At the evGW0 from r²SCAN level, InAsS4 (I-4) shows a smallest direct gap from eigenvalue self-consistent GW0 of 3.89 eV. At the HSE06+D3 level, orthorhombic Sc2TeSe2 (Immm, no. 71) shows a calculated E_gap of 1.08 eV. According to HSE06 with spin-orbit coupling where it matters, at 300 K, rock salt barium monoxide has a HSE06 electron DOS mass of 1.16 m0. According to the study of a defect (r²SCAN, against HSE06's band edges), interstitial Ga in bixbyite In2O3 (Ia-3) has a defect formation energy for a midgap Fermi level, minimized over the allowed atomic chemical potentials of -0.54 eV and an interstitial E_f at EF = Eg/2 (elemental chemical potential) of -1.17 eV. At the DFT-r2SCAN level, orthorhombic manganese tetraboride (Pnnm, no. 58) shows a ΔE for the lowest-energy site swap of two unlike atoms of 5.06 eV. At the DFT-r2SCAN level, the dilute limit of V doping in cubic VNi7Si16 (Fm-3m, no. 225) (remark: with the V on Si) shows a dopant solution energy of -0.16 eV, a dopant solution energy at the solubility limit of 1.02 eV, a volume change per dopant atom of 0.9 Å³ and a solute-vacancy binding energy of -0.56 eV. At the DFT-HSE06 level, tetragonal Al2SiS (I-42d, no. 122) shows a magnetic moment per atom of 0.00 μB per atom. According to DFT-r2SCAN, rhombohedral Pd3Tl2Se2 (R-3m, no. 166) has a bulk elastic modulus of 54 GPa. According to r²SCAN+rVV10, triclinic GeSiTe3 (P-1, no. 2) has a shear modulus μ of 8 GPa and an E-modulus of 19 GPa. At the RPBE level, the (001) surface of PtAu (P4/nmm) (slab: large) shows a RPBE adsorption energy of O of 2.84 eV, a RPBE-calculated adsorption energy E_ads for OH of 1.15 eV and a RPBE-calculated ΔE_ads(O) − ΔE_ads(OH) of 1.69 eV. According to DFT-r2SCAN, tetragonal K2HgSnTe4 (I-42m, no. 121) has an E_f of -0.70 eV per atom. At the DFT-r2SCAN level, a (130)-oriented surface of orthorhombic W3NiB3 (Cmcm, no. 63) (remark: on (130), with the saddle 1.16 eV below the gas) shows a ΔE‡_diss from H2S(g) (r²SCAN) of 0.00 eV. According to RPBE, a (110)-oriented surface of chalcopyrite silver indium ditelluride (remark: on (110), C next to In, O to In and Te) has an activation barrier Ea for dissociating gaseous CO2 on the surface, calculated with the RPBE functional of 2.811 eV and an ETS for CO2 dissociation in RPBE of 2.81 eV. According to HSEsol, triclinic Cu8In4Al4SbTe15 (P1, no. 1) has a mean atomic volume of 28.0 Å³/atom. According to DFT-r2SCAN, rhombohedral La2Ni15Cu2 (R-3m, no. 166) has a mean atomic volume of 12.8 Å³/atom. According to the study of a defect (r²SCAN, against HSE06's band edges), a Cu interstitial (Cu_i) in monoclinic fergusonite lutetium orthoniobate has a defect formation energy for a midgap Fermi level, minimized over the allowed atomic chemical potentials of 2.29 eV and an interstitial E_f at EF = Eg/2 (elemental chemical potential) of 2.29 eV. At the DFT-r2SCAN level, Ruddlesden-Popper Ca3Ti2O7 (remark: without LO-TO splitting) shows a top zone-centre optical mode of 805 cm^-1. According to DFT-r2SCAN, hexagonal ThRu3B2 (P6/mmm, no. 191) has a shear modulus μ of 110 GPa and an E-modulus of 286 GPa. According to DFT-HSE06, Bi2MgTiO6 (R3) has a calculated E_gap of 3.89 eV. According to DFT-PBEsol, a (310)-oriented surface of cubic Sr4Ir6O19 (I23, no. 197) has a surface energy of 1.14 J/m^2. According to DFT-r2SCAN, cubic Ta2WRe (Fm-3m, no. 225) has a shear modulus μ of 124 GPa and an E-modulus of 324 GPa. According to DFT-r2SCAN, Li4TiO4 (Cmcm) has a self-trapping energy for holes of 0.67 eV and a self-trapped hole level depth of 1.71 eV. According to an optimally tuned hybrid with spin-orbit coupling, rutile SnO2 (P42/mnm) has a calculated E_gap of 3.54 eV. Experiment gives it a band gap of 3.6 eV (n-type). At the DFT-r2SCAN level, triclinic Ba7Zn8Hf(CO3)8F16 (P1, no. 1) shows a bulk elastic modulus of 48 GPa. According to r²SCANh, HgCd7Ga8P8S8 (P1) has a calculated E_gap of 2.16 eV. At the DFT-r2SCAN level, a neutral missing Mn atom (VMn) in orthorhombic MnFe3Al2 (Cmmm, no. 65) shows a vacancy-induced change in total magnetic moment of -2.61 Bohr magnetons. According to r²SCAN+rVV10, monoclinic BaGa2As2 (P21/c, no. 14) has a static relative permittivity εr screening a point charge of 19.4. According to DFT-r2SCAN, a neutral In vacancy in ScPt2In7 (I4/mmm) has a vacancy-induced change in total magnetic moment of 0.00 Bohr magnetons. According to r²SCAN+rVV10, monoclinic manganese(II) metavanadate has an elongation of the equilibrium crystal shape of 1.02, a flatness of the equilibrium crystal shape of 1.22, a Wulff area fraction of the main facet family of 27 %, a Wulff-averaged surface energy of 0.877 J/m^2 and a 5 nm particle formation energy of -2.422 eV per atom. According to r²SCAN+rVV10, hexagonal Nd3MnBi5 (P63/mcm, no. 193) (remark: 4f levels left out) has a calculated E_gap of 0.00 eV. According to r²SCAN+rVV10, against HSE06's band edges, Sn on Bi's site in Ba3ScBi3 (Cmce) has an acceptor CTL w.r.t. VBM of 0.34 eV and a deepest defect energy level (above the VBM or below the CBM, whichever is closer) of 0.34 eV. At the r²SCAN+U level, Cs3RaCu4(SO4)8 (P1) shows an E_f of -1.59 eV per atom.